[HSE06+D3(BJ)] HfTi4Se8Te2 [P-3m1]: density of states within about 0.4 eV of the Fermi level = 0.242 states/eV per atom
[r²SCAN] Sc10Sb3Te3 [P-62m], I substituting for Te, 1 in 6: lattice constant a = 8.498 Å, lattice constant c = 5.841 Å, mean distance from the doped site to its 11 nearest neighbours = 3.137 Å, change in volume per atom = 0.291 %
[BEEF-vdW] hexagonal BaPdAg [P-6m2], Cd atom occupying an Ag lattice site, 1 in 12 (remark: doubtful: it includes the strain energy of another functional's geometry): substitution energy = -0.26 eV
[HSE06] monoclinic InGaAlN3 [Cc], Si atom occupying a N lattice site (next to 1 Al, 2 Ga and 1 In), 16.7% Si (remark: doubtful: the run may have ended in a false, metastable or unconverged electronic or spin state): computed widest gap near the Fermi level = 0.500 eV, computed gap between filled and empty levels = 0.000 eV, net spin moment of the cell = 0.111 μB, largest spin moment on one atom = 0.024 μB
[LDA] tetragonal Co3CuAl4 [P4/mmm], (1 1 0) surface, 8.0 Å film: work function = 4.98 eV
[r²SCAN] orthorhombic NpPt [Cmcm], (0 1 0) surface, 20.6 Å film (remark: doubtful: the cells may be in different spin or electronic states, so their differences needn't come from the stated change): net magnetic moment = 2.00 μB per atom
[PBEsol] Ba3In2P4 [C2/c], Si substituting for P (site 1 of 2), 1 in 16: substitution energy = 1.95 eV
[MS0] orthorhombic Ag2La4HgSn [Pmmm], Cd atom occupying an Ag lattice site (site 2 of 2), 12.5% Cd: density of states within about 0.4 eV of the Fermi level = 0.886 states/eV per atom